Computed values

At the PBEsol level, Sr3SiO5 (P-43m, cubic) (remark: doubtful) shows a directional harmonic mean hole mass ⟨1/mh*⟩⁻¹ of 1.288 mₑ. At the HISS level, Cd2AsCl (I-42d, tetragonal) (remark: doubtful) shows a directional harmonic mean hole mass ⟨1/mh*⟩⁻¹ of 2.283 mₑ. At the AM05 level, SrCaCdTeO6 (Cm, monoclinic) shows a directional harmonic mean hole mass ⟨1/mh*⟩⁻¹ of 1.489 mₑ. According to PBEsol, ZrGeO4 (I41/amd, tetragonal) has a directional harmonic mean hole mass ⟨1/mh*⟩⁻¹ of 2.346 mₑ, a shear modulus (VRH average) of 84.56 GPa, an E_VRH of 223.0 GPa, an elastic stiffness constant C11 of 355.2 GPa, an elastic stiffness constant C12 of 79.79 GPa and an elastic stiffness constant C13 of 142.4 GPa. At the r2SCAN+D3(BJ)-ATM level, Na3AgBr3I (Cm) (remark: doubtful) shows a directional harmonic mean hole mass ⟨1/mh*⟩⁻¹ of 3.236 mₑ. According to rMS-RPBEl, AuAlSe2O8 (C2/m, monoclinic) (remark: doubtful) has a directional harmonic mean hole mass ⟨1/mh*⟩⁻¹ of 6.647 mₑ. According to OFR2, Be2Cd3S3Se2 (R3m, rhombohedral) has a directional harmonic mean hole mass ⟨1/mh*⟩⁻¹ of 0.395 mₑ. According to TM, Sr3PbSe4 (P4/mmm, tetragonal) has a directional harmonic mean hole mass ⟨1/mh*⟩⁻¹ of 0.242 mₑ. At the TASK level, CdZn2STe2 (I-4m2) shows a directional harmonic mean hole mass ⟨1/mh*⟩⁻¹ of 0.315 mₑ. According to PBEsol, CdHgZn3S3Te2 (Cm, monoclinic) (remark: doubtful: the gap is so narrow that the bands may be inverted) has a directional harmonic mean hole mass ⟨1/mh*⟩⁻¹ of 0.390 mₑ. At the r²SCAN level, KGaSi (P63/mmc) shows a directional harmonic mean hole mass ⟨1/mh*⟩⁻¹ of 0.169 mₑ. At the r²SCAN level, CdHgZnSe3 (Cc, monoclinic) shows a directional harmonic mean hole mass ⟨1/mh*⟩⁻¹ of 0.163 mₑ, a max. Γ phonon freq. (computed cell) of 209.0 cm⁻¹ and an energy of mixing ΔE_mix (reference states: Cd2ZnSe3 and Hg2ZnSe3, both in space group Imm2) of 1.078 meV per atom. According to r²SCAN, Cs2CaMnBr6 (P-3m1, trigonal) (remark: doubtful) has a directional harmonic mean hole mass ⟨1/mh*⟩⁻¹ of 2.214 mₑ. According to HISS, Sc2MnNbO7 (Cm, monoclinic) (remark: doubtful) has a directional harmonic mean hole mass ⟨1/mh*⟩⁻¹ of 4.017 mₑ. According to BLYP, Sc5GaN6 (P2/m, monoclinic) has a directional harmonic mean hole mass ⟨1/mh*⟩⁻¹ of 0.397 mₑ. According to r2SCAN+SOC, TlGa2Al3As6 (P3m1) has a directional harmonic mean hole mass ⟨1/mh*⟩⁻¹ of 0.135 mₑ. According to PBEsol, NaLaHf2O6 (R3, rhombohedral) (remark: doubtful) has a directional harmonic mean hole mass ⟨1/mh*⟩⁻¹ of 3.446 mₑ. According to r2SCAN+D4, K3Ag3P2 (R-3m, rhombohedral) has a directional harmonic mean hole mass ⟨1/mh*⟩⁻¹ of 0.569 mₑ. At the mTASK level, Na4AgI5 (Immm, orthorhombic) (remark: doubtful) shows a directional harmonic mean hole mass ⟨1/mh*⟩⁻¹ of 1.242 mₑ. At the vdW-DF-cx+U level, CuNb2O6 (P-1, triclinic) (remark: not the ground state; doubtful) shows a directional harmonic mean hole mass ⟨1/mh*⟩⁻¹ of 1.388 mₑ. At the LDA level, Sb6O8S (R-3) shows a directional harmonic mean hole mass ⟨1/mh*⟩⁻¹ of 0.982 mₑ. At the LDA (VWN) level, LiYSTe (P3m1, trigonal) shows a directional harmonic mean hole mass ⟨1/mh*⟩⁻¹ of 0.364 mₑ. At the PBEsol level, MgAg2TiS4 (I-42m, tetragonal) shows a directional harmonic mean hole mass ⟨1/mh*⟩⁻¹ of 2.323 mₑ, a shear modulus (VRH average) of 12.02 GPa, an E_VRH of 33.98 GPa, an elastic stiffness constant C11 of 80.38 GPa and an elastic stiffness constant C12 of 62.49 GPa. According to LDA, CaMg2SeS2 (Immm, orthorhombic) has a directional harmonic mean hole mass ⟨1/mh*⟩⁻¹ of 0.450 mₑ. According to r²SCAN, In2ScAsS3 (Cm) (remark: doubtful) has a directional harmonic mean hole mass ⟨1/mh*⟩⁻¹ of 0.480 mₑ. According to MVS, Mg2SeTe (R-3m, rhombohedral) has a directional harmonic mean hole mass ⟨1/mh*⟩⁻¹ of 0.387 mₑ. According to LDA, Ca4Zn3HgAs4 (P1, triclinic) has a directional harmonic mean hole mass ⟨1/mh*⟩⁻¹ of 0.620 mₑ. At the optB88-vdW level, Al3Tl2P3S3 (Pm) shows a directional harmonic mean hole mass ⟨1/mh*⟩⁻¹ of 1.186 mₑ. According to PBEsol, Mg2SrS3 (P-3m1) has a directional harmonic mean hole mass ⟨1/mh*⟩⁻¹ of 0.470 mₑ, a shear modulus (VRH average) of 41.19 GPa, an E_VRH of 102.7 GPa, an elastic stiffness constant C11 of 116.7 GPa and an elastic stiffness constant C12 of 42.28 GPa. According to PBEsol+D3(BJ), ZnGa2STeSe2 (P1) has a directional harmonic mean hole mass ⟨1/mh*⟩⁻¹ of 0.268 mₑ and an energy of mixing ΔE_mix (reference states: ZnGa2SSe3 and ZnGa2STe3, both in space group P1) of 6.707 meV per atom. At the HISS+SOC level, Li2Ga2SeS3 (C2) shows a directional harmonic mean hole mass ⟨1/mh*⟩⁻¹ of 0.573 mₑ, a shear modulus (VRH average) of 24.73 GPa, an E_VRH of 63.49 GPa, a max. Γ phonon freq. (computed cell) of 382.5 cm⁻¹, an energy of mixing ΔE_mix (reference states: LiGaS2 and LiGaSe2, both in space group I-42d) of 4.017 meV per atom and a Voigt-Reuss-Hill Poisson ratio ν_VRH of 0.284. At the HSE06 level, Pb2SSe (P-4m2) (remark: doubtful) shows a directional harmonic mean hole mass ⟨1/mh*⟩⁻¹ of 0.557 mₑ.